First-principles data

formula  space group  system  functional  remark  result
zinc-blende SiC  -  Zr_i defect, ground-state configuration along the migration path  DFT (PBEsol)  a rival form or path lies close; not checked against measurements  lowest principal value of the defect elastic dipole, q = +2, Fermi energy at the valence-band maximum (expansion positive) 19.7 eV; elastic dipole tensor, middle principal component, q = +2, EF at VBM, positive if the defect expands the lattice 25.0 eV; highest principal component of the elastic dipole tensor, P_max (charge state +2, Fermi level at the valence band maximum, positive for expansion of the host) 32.2 eV
α-quartz SiO2(10-10) with 7.6 vicinal silanols per nm²  -  surface O atom (bonded to H and Si, and to Hf of the adsorbate; donating an H bond to O; level with the adsorbate-free surface's top heavy atom) beside intact adsorbed HfCl4, coverage 0.76 per nm²  PBEsol ΔSCF on r2SCAN+rVV10 geometries  its lab check passed, but had no case like this  O 1s core-level binding energy (CLBE, from the surface's pre-adsorption vacuum level, aligned to one measured peak) 538.70 eV; O 1s chemical shift referenced to the substrate's own O 1s line 0.62 eV
the aqueous cleavage of the Si-N bond of Si(OSiH3)(NH2)2-NHSiH3 (a cluster model of silicon oxynitride) by water (helped by NH3)  -  3 further explicit waters, etchant at 1 mol/L, associative path  LC-ωPBE-D3(BJ)/SMD//B3LYP-D4  this method missed its lab check; in ωB97M-V/SMD it lies below a neighboring minimum, so is no barrier from that side  G(TS2) − G(separated reactants) for H transfer at 25 °C 40.9 kJ/mol; TS3 free energy referenced to the free reactants (H transfer, 25 °C) 36.5 kJ/mol; TS5 Gibbs free energy w.r.t. reactants at infinite separation (H transfer, 25 °C) 32.4 kJ/mol
aqueous NH3-assisted H2O2 oxidation of the Si-H bond of Si(GeH3)3-H, a cluster model for SiGe  -  3 extra waters included explicitly, relative to the preassociated etchant at 1 M, multistep oxidation path  r2SCAN-D4/SMD//B3LYP-D4  this method missed its lab check; the change with temperature is unreliable  base-10 logarithm of the per-bond Eyring rate in s⁻¹ at 80 °C and a pre-associated etchant concentration of 1 mol L⁻¹ 1.3
hexagonal AlN  P63mc  (10-10) cleavage with Si replacing N atoms at the fracture plane, WZ phase, Si coverage of the plane 1.62 nm⁻² = 1 per 4 primitive surface cells, cell charge q = 0, interlayer distance at the cut 1.79 Å, both surfaces Al–N terminated  r2SCAN+rVV10 on r2SCAN geometries  not checked against measurements  change in the work of rigid separation from the pure host value, per silicon atom -3.25 eV; rigid-block cohesive strength estimated at the separation of maximum traction in r2SCAN 40.6 GPa; relative change in peak traction compared with the pure crystal, estimated at the r2SCAN peak opening -10.5 %
bare bixbyite In2O3(111)  -  surface O atom (bonded to In, and to W of the adsorbate; 1.0 Å above the adsorbate-free surface's top heavy atom) beside reacted WF6 (split into F5W (on In and O) and F (on In)), coverage 0.56 per nm²  r2SCAN ΔSCF on r2SCAN+rVV10 geometries  its lab check passed, but had no case like this; other products may be lower; less sure, as electrons probably drifted into a level that the hole pulls down  O 1s core-level binding energy (CLBE, from the surface's pre-adsorption vacuum level, aligned to one measured peak) 537.05 eV; O 1s chemical shift referenced to the substrate's own O 1s line 2.11 eV; O 1s final-state shift vs. the substrate line 0.65 eV
short-circuited Pt(111)/Hf0.5Zr0.5O2(111)/Pt(111) capacitor with the film in the ferroelectric Pca2_1 phase  -  6 cation planes thick, ordered alloy, fcc Pt strained to fit the film, abrupt single-domain model, polarization counted from cubic fluorite, with 1 O added for each outermost cation at its top interface  TASK on r2SCAN+rVV10 geometries  not checked against measurements; an electrode reconstructed; such voltages were far off in lab checks, mostly with the wrong sign  Vbi at D = 0 (top electron barrier minus bottom) 0.79 V
H-occupied O vacancy in amorphous Sn-Zn oxide with Sn:Zn = 1:2  -  site-averaged value  HSE06 (relaxed in HSE06) + transition-state theory with r2SCAN prefactors  a learned potential made the glass; not checked against measurements  log10 of the jump rate in Hz at 100 °C, lowest-barrier H hop between metal neighbours, charge state +1 -10.5; log10 of the jump rate in Hz at 250 °C, lowest-barrier H hop between metal neighbours, charge state +1 -3.6; log10 of the jump rate in Hz at 400 °C, lowest-barrier H hop between metal neighbours, charge state +1 0.2
amorphous Ga-Zn oxide (Ga:Zn = 2:1)  -  Zn atom (bonded to 4 O at 1.93 to 2.02 Å), defect-free, quenched sample 6  LAK on r2SCAN geometries  such values missed their lab check; a learned potential made the glass  QCC C_Q for Zn-67 12.3 MHz
perovskite-type SrTiO3/CaTiO3 superlattice with (110) interfaces  -  1 and 3 cation planes in turn, stress-free, space group Pcc2, pseudocubic axes a ≤ b, single domain at 0 K and fixed strain  r2SCAN+rVV10 with PBEsol's Born charges and ε∞  this method missed its lab check; the cell is polar, so this may be a frozen ferroelectric's response; omits the quantum motion that keeps real SrTiO3 non-polar  lowest principal static k-value 49.6; principal static dielectric constant ε2 (ε1 ≤ ε2 ≤ ε3) 164; ε_static (largest eigenvalue) 167
reaction Ru(hfac)2(CO)2(g) + 5 H2(g) + 6 O2(g) → Ru(s) + 6 CO2(g) + 6 CO(g) + 12 HF(g)  -  hfac: hexafluoroacetylacetonate  ωB97M(2) with measured sublimation enthalpies  the same calculation in ωB97M-V missed its lab check  heat of reaction at 298 K (ΔH) -27.51 eV
I-substituted ZnSe (F-43m, 1.56% I occupancy on the Se site, 3.4×10²⁰ cm⁻³)  -  neutral dopants on a regular lattice, r2SCAN cell of the dopant-free crystal, SOC off  DFT (r2SCAN)  not checked against measurements  electron Fermi energy (EF − Ec) from the unperturbed host band structure at the same carrier concentration 0.876 eV; density of states at EF with the host bands unperturbed and EF shifted to give the same electron concentration 8.8e+20 per eV per cm³
O vacancy complexed with NH near the m-HfO2(001)/a-SiO2 heterointerface  -  2.0 Å deep in a-SiO2, measured from interface 1  hybrid DFT (HSE06)  one site in one model; this method missed its lab check  trap level Et(+3/+1) above EV of monoclinic HfO2 1.83 eV; trap level Et(+1/0) above EV of monoclinic HfO2 1.90 eV
reaction of adsorbed cyclo[CCH(O)CH2CH2CHCHCH2CH2] with adsorbed O to adsorbed cyclo[CCH(O)CH2CH2CCHCH2CH2] and OH on Rh(100)  -  -  harmonic transition-state theory on rev-vdW-DF2  this method missed its lab check on barriers  log₁₀(k1/s⁻¹), forward step, per site with θ = 1 for each adsorbed reactant, T = 200 °C 2.2; log₁₀(k1/s⁻¹), forward step, per site with θ = 1 for each adsorbed reactant, T = 300 °C 4.1; log₁₀(k1/s⁻¹), forward step, per site with θ = 1 for each adsorbed reactant, T = 400 °C 5.4; log10 of the reverse rate constant in s⁻¹ at 300 °C, per site at unit coverages 1.2
hexagonal WC  P-6m2  migration of the Cl interstitial, ground state Cl_C with the C atom pushed out, fast axis, weakly anisotropic, p(Cl2) = 1 bar, infinite dilution, compound formation suppressed  r2SCAN+rVV10 + harmonic transition-state theory on rescaled r2SCAN geometries and vibrations  not checked against measurements; the small cell strains the interstitial, raising its energy; the small cell strains the saddle, raising its energy; a lower path may have been missed  common logarithm of the permeability coefficient in atoms per metre per second at 100 °C -162.7; common logarithm of the permeability coefficient in atoms per metre per second at 400 °C -82.3; common logarithm of the permeability coefficient in atoms per metre per second at 800 °C -44.9
tetragonal SrTiO3  I4/mcm  Rh_Ti defect, q = -1  DFT (r2SCAN)  such values missed their lab check, which had only other elements  Sr 3d ΔBE (initial state, defective minus perfect crystal, 8-atom average at 3.4 Å from the defect center) 0.11 eV; Ti 2p ΔBE (initial state, defective minus perfect crystal, 3-atom average at 3.9 Å from the defect center) -0.13 eV
non-polar orthorhombic (Pbcn) HfO2 with La on 6.25% of the cation sites and Ta on 6.25% of the cation sites  -  clamped to the polar phase's (001) plane at -2% biaxial strain, in its own lowest orientation, one quasi-random Hf28La2Ta2O64 cell  HSE06 on r2SCAN+rVV10 geometries  not checked against measurements  calculated band-gap energy (counting any defect levels) 5.8 eV
cubic AlAs  F-43m  perfect dislocation of pure screw character, Burgers vector 1/2⟨110⟩, line along ⟨110⟩, core structure: glide set, reconstructed with a double period, dipole array with cores 20 Å apart  DFT (r2SCAN)  not checked against measurements  core energy for a core radius of one Burgers vector 0.474 eV/Å; total dislocation energy per unit length, core plus elastic 0.841 eV/Å; prelogarithmic factor Kb²/4π 0.336 eV/Å; ΔV/L of the dislocation 2.2 Å³/Å
monoclinic InAl7N8  Cm  Pd_Al defect, atomically ordered alloy, substitution at the 2a Wyckoff site, 4 neighbouring N atoms, average site–N distance 1.91 Å  hybrid DFT (HSE06)  -  most positive thermodynamically stable charge state 1 e; lowest thermodynamically stable charge state -3 e
bare Ta(100) surface  -  recoil ejection of Ta from the surface, primary knock-on atom: outermost Ta with 9 Ta–Ta bonds to the surface, 9.841 eV along the outward normal, 0.87 nm² simulation cell, 0 K, one trajectory  r2SCAN molecular dynamics  -  E⊥(Ta) at t = 185.53 fs 1.02 eV; E⊥(Ta) at t = 233.53 fs 0.78 eV; E⊥(Ta) at t = 293.53 fs 0.61 eV
cubic Sc2O3  -  nearest-neighbor N_O–Al_Sc pair, C1-symmetric defect with net charge 0  DFT (r2SCAN)  -  nitrogen–aluminum bond distance in the defect center 1.976 Å; mean Al–O distance (defect Al to 4 O neighbours) 1.976 Å; total spin magnetic moment 1 μB
rhombohedral perovskite LaAlO3  -  nearest-neighbor V_Al–Si_Al pair, charge -2, C1 symmetry, local vibrational mode: the only one  HSE06 at r2SCAN's lattice  its lab check passed, but had no case like this; may lie within the host's longitudinal optical band  ω_harm 799 cm-1
a-In-Zn-O (cation ratio In:Zn = 1:3)  -  In atom (bonded to 5 O at 2.09 to 2.22 Å), defect-free quenched configuration #7  r2SCAN with semicore states  such values missed their lab check, which had only other elements; a learned potential made the glass  C_Q(¹¹⁵In) 177 MHz
*CH3OH → *CH3O + *H on N(CH3)2*-precovered Mo(110), 4.5 N(CH3)2* nm⁻²  -  1.12 nm² surface supercell  harmonic transition-state theory on RPBE//rev-vdW-DF2  the layer rearranges into a higher form than its reference, and a lower one may exist; the reactant is unbound in this method, so this means little  log10 of the rate constant of the forward reaction in s⁻¹ at 200 °C 4.5; log10 of the rate constant of the forward reaction in s⁻¹ at 300 °C 5.8; log10 of the rate constant of the forward reaction in s⁻¹ at 400 °C 6.7